First-principles data

α-cristobalite SiO2(101) with 4.9 single silanols per nm², etch step (*O)3Si(OH) + HF(g) + NH3(g) → (*O)3SiF + H2O(g) + NH3(g) (HF replacing OH, with NH3 as the proton's relay), 1.63 nm² cell | transition-state theory on ωB97M-V//r2SCAN+rVV10 with a CCSD(T) cluster correction (remark: r2SCAN+rVV10 missed its lab check on barriers; a higher saddle may lie on the way; other bonds change too; the products lie above the transition state; the saddle covers only a later part of the step) | log10 of the kinetic constant in s⁻¹ for the adsorbed molecule passing over the barrier at 25 °C -2.6 | log10 of the kinetic constant in s⁻¹ for the adsorbed molecule passing over the barrier at 250 °C 4.5 | log10 of the kinetic constant in s⁻¹ for the adsorbed molecule passing over the barrier at 600 °C 8.4